According to ωB97M-V//PBE0-D3(BJ), gaseous [WCl5]2 (remark: a ground state's spin is unsure) has a ground-state spin multiplicity of 3. According to ωB97M-V//ωB97X-D3(BJ), gaseous Ni(dmap)2⁺ (cation of: bis(1-dimethylamino-2-propoxo)nickel) has a spin multiplicity of the ground state of 2. At the ωB97M-V//ωB97X-D3(BJ) level, gaseous NH (name: imidogen) shows a spin multiplicity of the ground state of 3. According to ωB97M-V//PBE0-D3(BJ), gaseous Sn(OH)3 has a ground-state spin multiplicity of 2. At the ωB97M-V//ωB97X-D3(BJ) level, gaseous TiCl2(NEtMe)⁺ (rearranged, cation of: dichloro(ethylmethylamido)titanium) shows a spin multiplicity of the ground state of 1. According to ωB97M-V//ωB97X-D3(BJ), gaseous BiI2⁺ (cation of: bismuth diiodide) has a spin multiplicity of the ground state of 1. According to ωB97M-V//PBE0-D3(BJ), gaseous WCl5(OMe2) has a ground-state spin multiplicity of 2. According to ωB97M-V//ωB97X-D3(BJ), gaseous Ti(O)H⁺ (cation of: hydridooxotitanium) has a spin multiplicity of the ground state of 1.